With hybrid DFT (HSE06), we obtain for B4Al3Sb4As3 (space group R3m) a density of states within about 0.4 eV of the Fermi energy of 0.049 states/eV per atom.
Calculations on HfCoNiIn (space group I-4m2) with BEEF-vdW yield a density of states within about 0.4 eV of the Fermi energy of 0.739 states/eV per atom, a near-EF spin polarization of -14.74 % and a largest on-site spin moment of 0.871 Bohr magnetons.
Calculations on Ir2CrGaO8 (space group Immm) with DFT (PBEsol) yield a density of states within about 0.4 eV of the Fermi energy of 0.411 states/eV per atom, a near-EF spin polarization of 11.13 %, a Hill shear modulus of 105.9 GPa, a VRH-averaged elastic modulus E of 278.3 GPa, a maximum zone-centre phonon frequency ω_max of the modelled cell of 760.2 cm-1 and a largest on-site spin moment of 1.631 Bohr magnetons.
Calculations on LaMg2As2 (space group C2/m) with hybrid DFT (HSE06) yield a density of states within about 0.4 eV of the Fermi energy of 0.272 states/eV per atom.